formula & symmetry & case & method & remark & result \\
\hline
trigonal Sr$_3$Ti$_2$ZrO$_9$ & P$\bar{3}$m1 & (0001) in-plane biaxial strain of -1.2% & rigid-ion Morse (force field) & - & strain energy 4.004 meV per atom; ⟨σ$_∥$⟩ (tension positive) -4.250 GPa \\
HfTaTi2N4 & Cmmm & - & PET-OMAD-S (machine-learned potential) & without LO-TO splitting & highest-frequency Γ mode without LO–TO splitting 646 cm-1 \\
tetragonal RbCsMgBrCl$_3$ & I4mm & (001) in-plane biaxial strain of +3% & PBEsol+D3(BJ)+SOC & - & volume 30.2 Å³/atom \\
La2CuAuZn4Ge2 & Amm2 & - & AM05 & - & N(E) within ~0.4 eV of E$_F$ 0.402 states/eV per atom \\
orthorhombic Au$_2$CaSiS$_4$ & Pmn2$_1$ & - & PBEsol & doubtful & directional harmonic mean hole mass ⟨1/m$_h$*⟩⁻¹ 0.802 m_0 \\
tetragonal TiGeO$_4$ & I$\bar{4}$m2 & - & rigid-ion Morse (force field) & - & E$_{mix}$ (ref. TiO$_2$ and GeO$_2$, both I41/amd) 8.506 meV per atom \\
monoclinic Y$_2$Ge$_2$O$_7$ & C2/m & (001) in-plane biaxial strain of -1% & evGW0@r²SCAN & - & calculated minimum direct band gap 6.875 eV \\
cubic PbSe$_2$ & Pa$\bar{3}$ & (111) in-plane biaxial strain of -1.2% & PBEsol & - & strain energy 0.657 meV per atom; ⟨σ$_∥$⟩ (tension positive) -0.286 GPa \\
tetragonal WRu$_4$Al$_3$ & I4/mmm & under uniaxial strain of -1.5% in the [100] direction & HSE06 & - & N(E) within ~0.2 eV of E$_F$ 0.201 states/eV per atom; uniaxial tensile stress (negative in compression) -5.846 GPa \\
tetragonal TaV$_3$CN$_3$ & P4mm & - & PBEsol & without LO-TO splitting & highest-frequency Γ mode without LO–TO splitting 708 cm-1 \\
rhombohedral TlScF$_6$ & R$\bar{3}$ & under uniaxial strain of +3.6% in the [0001] direction & PET-MAD-S 1.6 (machine-learned potential) & - & volume 15.1 Å³/atom \\
trigonal MgZn$_2$S$_3$ & P3m1 & external pressure of 1 GPa & mBJ & - & calculated electronic band gap 3.95 eV \\
tetragonal CaSnS$_2$ & P4/nmm & - & PBEsol & - & lowest zone-center optical phonon frequency (negative if imaginary) 50.64 cm-1 \\
orthorhombic Ti$_6$CuRu$_2$Zn$_3$ & Cmmm & - & PBEsol & - & K$_0$ 156 GPa \\
tetragonal YScIn$_2$N$_4$ & I$\bar{4}$m2 & - & SevenNet-l3i5 (machine-learned potential) & without LO-TO splitting & highest-frequency Γ mode without LO–TO splitting 519 cm-1 \\
monoclinic ordered Sr$_{2.5}$Ca$_{0.5}$Ag$_2$Zn & C2/m & - & r²SCAN+SOC & - & N(E) within ~0.4 eV of E$_F$ 0.730 states/eV per atom \\
BaIn2Ga2 & I4/mmm & - & HSE06 & without LO-TO splitting & highest-frequency Γ mode without LO–TO splitting 210 cm-1 \\
BaSrPt & I4mm & - & PBEsol & doubtful & mean magnitude of the group velocity on the Fermi surface 2.900 10⁵ m/s \\
hexagonal CsLiTe & P$\bar{6}$m2 & - & PBEsol on HSE06 bands + SOC & - & 300 K electron mobility averaged over x, y and z 80.25 cm² V⁻¹ s⁻¹; μ$_n$ (⊥ c, T = 300 K) 75.88 cm² V⁻¹ s⁻¹; c-axis component of the electron mobility tensor at 300 K 88.98 cm² V⁻¹ s⁻¹ \\
orthorhombic In$_6$As$_5$Sb & Pmm2 & - & r²SCAN & - & lowest zone-center optical phonon frequency (negative if imaginary) 37.60 cm-1; isotropic average of the lattice thermal conductivity tensor at 300 K 14.19 W m⁻¹ K⁻¹; average lattice thermal conductivity of the isotopically pure crystal at 300 K 14.22 W m⁻¹ K⁻¹ \\
ScRuCo2C & P4/mmm & - & HSE06 & - & total magnetic moment per atom 0.49 Bohr magnetons per atom \\
CdZn6S7 & R3m & +3.6% shear strain between [11-20] and [0001] & r²SCAN & without LO-TO splitting & highest-frequency Γ mode without LO–TO splitting 347 cm-1 \\
BaSrAgGe & R3m & - & PBEsol & - & ΔH$_f$ -0.39 eV per atom \\
orthorhombic Rb$_3$AuI$_2$ & Immm & - & PET-OMAD-S (machine-learned potential) & - & K$_0$ 11 GPa \\
orthorhombic CaPtAgGe$_2$ & F222 & at the lattice parameters of SrPtAgGe$_2$ & PBEsol & - & lowest zone-center optical phonon frequency (negative if imaginary) 28.62 cm-1 \\
monoclinic ordered LuAl$_{0.5}$Ga$_{0.5}$N$_2$ & C2/m & - & r²SCAN & - & volume 11.1 Å³/atom \\
monoclinic ordered MgYCuAs$_{1.5}$P$_{0.5}$ & Cm & - & r²SCAN & - & ΔH$_f$ -1.00 eV per atom \\
tetragonal K$_2$AgPO$_4$ & I$\bar{4}$2m & - & PET-MAD-S 1.6 (machine-learned potential) & without LO-TO splitting & highest-frequency Γ mode without LO–TO splitting 963 cm-1 \\
cubic Ti$_3$Cu & Pm$\bar{3}$n & at the lattice parameters of Ti$_3$Pd & vdW-DF-cx & doubtful: the average over energy may be far from the value at the Fermi level itself, and can even change the other way & N(E) within ~0.2 eV of E$_F$ 1.300 states/eV per atom \\
HfPdIn & Cmcm & - & MS0 & doubtful: it includes the strain energy of another functional's geometry & ΔH$_f$ -0.57 eV per atom \\
hexagonal Zr$_3$Ti$_3$Ge$_2$As & P$\bar{6}$2m & - & MACE-MPA-0 (machine-learned potential) & - & ΔH$_f$ -0.85 eV per atom \\
tetragonal CaAg$_2$Ge$_2$ & I4/mmm & at the lattice parameters of CaNi$_2$Ge$_2$ & PBEsol & - & electrical resistivity at 300 K 6.9 μΩ·cm \\